orthorhombic Ti₁₅Ga₅Sn₄ (space group Cmcm, No. 63) was studied in r2SCAN, where its modulus of rigidity equals 71 GPa and its Young's modulus equals 176 GPa.
Within r2SCAN, orthorhombic TiPt₂ (space group Immm, No. 71) is found to have a modulus of rigidity of 81 GPa and a Young's modulus of 218 GPa.